Computed values

C$_{5}$H$_{3}$N$_{3}$ in P2$_{1}$2$_{1}$2$_{1}$ / r2SCAN+rVV10 shifted to the HSE06 gap / refractive index along the a axis at 589 nm 1.60 / refractive index n along [010] at λ = 589 nm 2.05 / refractive index n$_{c}$ at 589 nm 1.75
Na$_{2}$Tl$_{3}$I$_{3}$Br$_{2}$ in I4/mmm / r2SCAN+rVV10 shifted to the HSE06 gap / n$_{o}$(589 nm) 2.25 / refractive index n$_{c}$ at 589 nm 2.15
Mo2O2(PO4)(P2O7) in P-1 / r2SCAN+U shifted to the HSE06 gap / refractive index at 589 nm for light polarized at 11° to a 1.97 / refractive index at 589 nm approximately along c* 1.99 / RI at 589 nm (vibration direction 25° from b) 2.08
BiAlO$_{3}$ in R-3c / r2SCAN shifted to the HSE06 gap+SOC / n$_{o}$(589 nm) 2.71 / refractive index n$_{c}$ at 589 nm 2.77
BeSO4 in I-4 / r2SCAN shifted to the HSE06 gap / n$_{o}$(589 nm) 1.56 / refractive index n$_{c}$ at 589 nm 1.55
LiInWF$_{6}$ in C2/c / r2SCAN+U shifted to the HSE06 gap / refractive index at 41° from [001] at a wavelength of 589 nm 1.73 / refractive index n along [010] at λ = 589 nm 1.76 / refractive index at 589 nm for light polarized at 42° to a 1.85
TlSc$_{2}$PuO$_{8}$ in Cmmm / r2SCAN shifted to the HSE06 gap / refractive index along the a axis at 589 nm 2.57 / refractive index n along [010] at λ = 589 nm 2.37 / refractive index n$_{c}$ at 589 nm 2.51
PbCuMn2Cl8 in Cmmm / r2SCAN+U+rVV10 shifted to the HSE06 gap / refractive index along the a axis at 589 nm 2.52 / refractive index n along [010] at λ = 589 nm 1.88 / refractive index n$_{c}$ at 589 nm 2.43